vdW-DF gives the (001) surface plane of cubic V in Fd-3m, No. 227 (6.3 Å thin film) (remark: doubtful: it includes the strain energy of another functional's geometry) a surface energy σ of 2.6 J m-2. When V (bcc, Im-3m) is measured, the mean surface energy is 2.5 J/m².

vdW-DF-cx predicts that the (100) surface plane of tetragonal NiPd3 in I4/mmm, No. 139 (3.8 Å thin film) has a density of states within about 0.2 eV of the Fermi energy of 1.723 states/eV per atom, a degree of spin polarisation around EF of -62.79 % and a largest local magnetic moment (spin contribution) of 0.986 μB.

TM predicts that Ge at the Al position (GeAl) in monoclinic AlHO5S in C2/c, No. 15 (1 out of 4) has a net μ_spin per cell of 1 μB and a largest local magnetic moment (spin contribution) of 0.389 μB.

LAK predicts that tetragonal Br2C4Cs2N4NiPd in I4/mmm, No. 139 has a magnetic moment per atom of 0.1 μB/atom.

DFT-PBEsol predicts that a neutral Mg antisite on the Cu site (MgCu) in cubic Cu6MgO8 in Fm-3m, No. 225 (30-atom cell, chemical potentials of the pure elements) has a formation energy E_f of -3.1 eV.

DFT-PBEsol gives HfZrPt16 in C2/m a density of states within about 0.4 eV of the Fermi energy of 0.841 states/eV per atom and an enthalpy of mixing ΔH_mix from the I4/mmm end members HfPt8 and ZrPt8 of 0.037 meV per atom.

DFT (LDA) gives the (101) surface plane of tetragonal Al4AuSc5 in P4/mmm, No. 123 (9.9 Å thin film) a density of states within about 0.2 eV of the Fermi energy of 0.844 states/eV per atom.

GAM predicts that Sr3Rh2Cu in R-3c has a density of states within about 0.4 eV of the Fermi energy of 0.700 states/eV per atom.